formula & symmetry & case & experiment & method & remark & electron affinity [eV] \\
\hline
CaSnO3 & R-3 & (10-11) surface, 13.6 Å film & - & HISS+SOC & - & 2.06 \\
Ba2SeH2 & P-3m1 & (10-11) surface, 6.9 Å film & - & DFT-LDA & - & 1.99 \\
CdHg$_{2}$SeTe$_{2}$(1 0 0) surface & Cmc2$_{1}$ & 6.7 Å thick & - & DFT (r2SCAN) & - & 4.03 \\
RbNa$_{4}$I$_{5}$(0 1 0) surface & C2/m & 4.6 Å thick & - & HSE03 & - & 1.92 \\
CuSO4 & P-42c & (101) surface, 7.9 Å film & - & DFT (r2SCAN) & - & 6.76 \\
indium oxide (In$_{2}$O$_{3}$) & C2/m & (0 0 1)-oriented surface, 13.2 Å thick & In2O3 (Ia-3): electron affinity = 4.45 eV & DFT (r2SCAN) & - & 5.38 \\
AgP2BiSe6 & R-3 & sheet, 1 layer & - & DFT-LDA & doubtful & 4.37 \\
BaCdBiF & P4/nmm & (100) surface, 6.9 Å film & - & hybrid DFT (HSE06) & - & 2.52 \\